DFT results

* a-HfO2 on a-In3GaZn2O8, Hf atom (bonded to 6 O at 2.00 to 2.33 Å; 2.2 Å from the defect's centre; at the interface) at an O vacancy (charge +2; 0.1 Å into the amorphous HfO2 from the interface) in a stack: HSE06 (remark: one small model of the interface; includes a wider rearrangement of the stack; atoms move off their sites) ground-state intrinsic atomic orbital charge q_IAO of Hf 1.58 e
* orthorhombic Hf0.5Zr0.5O2(100) film on an amorphous SiO2 substrate, Hf atom (bonded to 6 O at 1.92 to 2.71 Å and 1 Si at 2.60 Å; 2.2 Å from the defect's centre; 1.2 Å into the orthorhombic Hf0.5Zr0.5O2 from the interface) at an O vacancy (charge -2; 0.4 Å into the orthorhombic Hf0.5Zr0.5O2 from the interface) in a stack: HSE06 (remark: one small model of the interface; the alloy is an ordered stand-in) ground-state intrinsic atomic orbital charge q_IAO of Hf 1.28 e
* a-HfO2 on a-In2O3, Hf atom (bonded to 5 O at 2.00 to 2.13 Å and 1 F at 2.35 Å; bonded to the added F; 3.3 Å into the amorphous HfO2 from the interface) at an O vacancy with added F (charge +1; 2.3 Å into the amorphous HfO2 from the interface) in a stack: HSE06 (remark: one small model of the interface) ground-state intrinsic atomic orbital charge q_IAO of Hf 1.58 e